First-principles data

[PBEsol] orthorhombic ordered MgS0.2Se0.8 (Immm, orthorhombic), +3.6% uniaxial strain along [010], other dimensions held: energy relative to the unstrained cell = 8.941 meV/atom, uniaxial stress, positive in tension = 3.835 GPa
[WC] NaAlAsH (P63mc), -2% uniaxial strain along [11-20]: energy relative to the unstrained cell = 2.110 meV/atom, uniaxial stress, positive in tension = -1.768 GPa
[HSE06] trigonal SnGeSi (P-3m1, trigonal), +5.4% shear strain between [11-20] and [1-100]: energy relative to the unstrained cell = 10.96 meV/atom, shear stress = 2.526 GPa
[r²SCAN+D3(BJ)] W2Mo2S7Se (P3m1), -1.5% biaxial strain in the (0001) plane: energy relative to the unstrained cell = 7.729 meV/atom, mean in-plane stress, positive in tension = -4.638 GPa
[r²SCAN+D3(BJ)] monoclinic ZrSSe (P21/m, monoclinic), +1.5% biaxial strain in the (100) plane, other dimensions held: energy relative to the unstrained cell = 5.095 meV/atom, mean in-plane stress, positive in tension = 2.173 GPa
[PET-MAD-S 1.6+D3(BJ) (machine-learned potential)] tetragonal Mg2PbSiSb4 (I-4, tetragonal), +1.6% biaxial strain in the (001) plane, other dimensions held: energy relative to the unstrained cell = 4.667 meV/atom, mean in-plane stress, positive in tension = 1.390 GPa
[LDA] trigonal HfSnS2Se2 (P-3m1, trigonal), -1% biaxial strain in the (0001) plane: energy relative to the unstrained cell = 2.163 meV/atom, mean in-plane stress, positive in tension = -1.579 GPa
[HSE06] Sn5GeSi4C2 (Cm), +2% biaxial strain in the (001) plane, other dimensions held: energy relative to the unstrained cell = 10.82 meV/atom, mean in-plane stress, positive in tension = 3.813 GPa
[SCAN+rVV10] orthorhombic Mg2SnGeN4 (Pmn21, orthorhombic), -1.5% uniaxial strain along [100]: energy relative to the unstrained cell = 2.257 meV/atom, uniaxial stress, positive in tension = -3.692 GPa
[r²SCAN] trigonal Li2Ta2SeS3 (P3m1, trigonal), +1.5% uniaxial strain along [1-100]: energy relative to the unstrained cell = 2.093 meV/atom, uniaxial stress, positive in tension = 2.728 GPa
[PBEsol] wurtzite zinc monosulfide (P63mc, hexagonal), -1.2% uniaxial strain along [11-20]: energy relative to the unstrained cell = 1.024 meV/atom, uniaxial stress, positive in tension = -1.145 GPa
[PET-MAD-S 1.6 (machine-learned potential)] cubic ZrRu2Si (Fm-3m, cubic), -2% uniaxial strain along [001]: energy relative to the unstrained cell = 8.094 meV/atom, uniaxial stress, positive in tension = -8.867 GPa
[PBEsol] tetragonal ordered Sc0.75Al0.25N (I4/mmm, tetragonal), +0.5% biaxial strain in the (001) plane: energy relative to the unstrained cell = 0.627 meV/atom, mean in-plane stress, positive in tension = 2.156 GPa
[PBEsol+SOC] trigonal BaSrAg2P2 (P-3m1, trigonal), -3.6% biaxial strain in the (0001) plane, other dimensions held: energy relative to the unstrained cell = 38.08 meV/atom, mean in-plane stress, positive in tension = -7.677 GPa
[PBEsol] shcherbinaite (divanadium pentoxide), +2.25% shear strain between [010] and [100]: energy relative to the unstrained cell = 0.849 meV/atom, shear stress = 0.955 GPa
[r²SCAN+D3(BJ)] B3 beryllium monosulfide, +2% biaxial strain in the (111) plane, other dimensions held: energy relative to the unstrained cell = 8.300 meV/atom, mean in-plane stress, positive in tension = 4.811 GPa